Computed values

Calculations on the Ni adatom on Si-terminated fluorite NiSi2(311) (unreconstructed, termination with the lowest surface energy) with RPBE + transition-state theory with r2SCAN vibrations (remark: the same calculation in r2SCAN missed its lab check on pure metals' adatoms; its lowest form is Ni on Si's site plus Si adatom; which defect holds an off-stoichiometry is unsure; a lower path may exist; a lower form of the defect may exist; this ideal face wouldn't be stable in equilibrium) yield a common logarithm of the surface mass-transport product δD (cm³/s) for diffusion along [0-11] in stoichiometric material at 100 °C of -26.5, a common logarithm of the surface mass-transport product δD (cm³/s) for diffusion along [0-11] in stoichiometric material at 300 °C of -20.8 and a common logarithm of the surface mass-transport product δD (cm³/s) for diffusion along [0-11] in stoichiometric material at 400 °C of -19.3.

Calculations on the Si monovacancy on the Si termination of MnP-type IrSi(011) (unreconstructed, termination with the lowest surface energy) with r2SCAN + transition-state theory with r2SCAN vibrations (remark: this method missed its lab check on pure metals' adatoms; the perfect crystal would probably distort at 0 K; a lower path may exist; the crystal distorts easily, so it may depend on the cell; may not be converged with the cell's size) yield a common logarithm of the surface mass-transport product δD (cm³/s) for diffusion along [100] in stoichiometric material at 100 °C of -58.6, a common logarithm of the surface mass-transport product δD (cm³/s) for diffusion along [100] in stoichiometric material at 300 °C of -40.9 and a common logarithm of the surface mass-transport product δD (cm³/s) for diffusion along [100] in stoichiometric material at 400 °C of -36.0.